r2SCANh predicts that LaTi7O16 (Immm, orthorhombic) has a net magnetic moment of 0.00 μB per atom. r2SCAN+rVV10 gives ZrWO4 (P2/c, monoclinic) a net magnetic moment of 0.00 μB per atom. HSEsol predicts that Cs16Ag7Nd8CuBr48 (Fm-3m, cubic) (remark: 4f moments left out) has a net magnetic moment of 0.00 μB per atom. r2SCAN predicts that NaLiS (P4/nmm, tetragonal) has a net magnetic moment of 0.00 μB per atom. r2SCAN gives MnPd6Bi (P4/mmm, tetragonal) (remark: the magnetic order is undecided) a net magnetic moment of 0.61 μB per atom. r2SCAN gives Th2CoC (Cmcm, orthorhombic) a net magnetic moment of 0.00 μB per atom. r2SCAN+rVV10 gives Ba2Ag5Sn3 (Ibam, orthorhombic) a net magnetic moment of 0.00 μB per atom. r2SCAN gives Zr6PtSn (Pm-3, cubic) a net magnetic moment of 0.00 μB per atom.